Task: estimate the PBEsol on r2SCAN+rVV10 geometries result for a short-circuited CoSi$_{2}$(111)/Al$_{0.75}$Y$_{0.25}$N(0001)/CoSi$_{2}$(111) capacitor with a wurtzite film and Si-terminated electrodes (8 cation planes thick, ordered alloy with zigzag chains of the rarer cation, fluorite-type CoSi2 strained to fit the film, abrupt single-domain model) (remark: the same calculation in HSE06 missed its lab check; an electrode reconstructed).
Answer: electron barrier height for polarization directed away from the interface 0.64 eV, Schottky barrier for electrons Φ$_{Bn}$ (P toward the contact) 1.13 eV, φ$_{Bp}$ at the interface where P points from the electrode into the film 2.10 eV and hole SBH at the interface on the head side of the polarization vector 1.60 eV

Q: What does HSE06 on r2SCAN geometries give for an O atom (bonded to 2 In and 2 Zn at 1.99 to 2.20 Å) in amorphous-phase InGaZnO$_{4}$ (sample 2, generated by quenching, no defect introduced) (remark: such values missed their lab check; a learned potential made the glass)?
A: The C_Q (e²qQ/h) of ¹⁷O is 2.99 MHz.

Q: What does rev-vdW-DF2 give for the reaction NiCp2* → Ni(cyclo[CCHCHCHCH])(Cp)* + H* on Ni(111) (remark: this method missed its lab check)?
A: The forward activation barrier from the adsorbed reactant is 0.82 eV and the TS energy vs. gas-phase reactant is -0.92 eV.

Task: estimate the r2SCAN+rVV10 result for polar o-ZrO$_{2}$ co-doped with cation-site Y (3.12%) and anion-site F (1.56%) (at zero stress, one Zr$_{31}$YO$_{63}$F SQS realization, spatially uniform switching, roles of polar and spacer layers exchanged).
Answer: V‡ per cation site 34.22 Å³ and calculated electronic band gap (at the transition state) 4.66 eV

Task: estimate the HSE06-D3(BJ)//r2SCAN+rVV10 result for the etch step *OH + *OH → *O + H2O(g) (H2O forming from OH and a neighbouring OH; once the site has reacted with 2 HCl) on bare α-Al2O3(0001) (1.37 nm² cell) (remark: not checked against measurements; the initial surface may have a lower form).
Answer: activation energy barrier 1.51 eV, energy barrier of the back reaction from the adsorbed products 0.04 eV and max_(i<j) (E$_{j}$ − E$_{i}$) along the reaction path, including desorption 2.81 eV

Q: What does r2SCAN+rVV10 give for tBuNH2 adsorbed on bare Mo(110) (molecular adsorption, coverage 0.89 nm⁻²)?
A: The shortest bond from adsorbate N to surface Mo is 2.32 Å, the largest change in d(C–N) from the free to the adsorbed molecule is 0.028 Å and the largest change in d(C–H) from the free to the adsorbed molecule is 0.012 Å.

Q: What does r2SCAN+rVV10 give for layered hexagonal (held flat) Ga0.75Sc0.25N with compensating vacancies on 2.08% of the cation sites and compensating vacancies on 2.08% of the N sites (σ = 0, single SQS configuration, Ga$_{35}$Sc$_{12}$N$_{47}$)?
A: The unit-cell parameter a is 3.415 Å and the unit-cell edge c is 4.580 Å.

Q: What does r2SCAN on r2SCAN+rVV10 geometries give for the 180° (100) domain wall of tetragonal Pb$_{0.667}$Sr$_{0.333}$TiO$_{3}$ (one randomly disordered 180-site structure) (remark: not checked against measurements)?
A: The E$_{DW}$ is 67 mJ/m².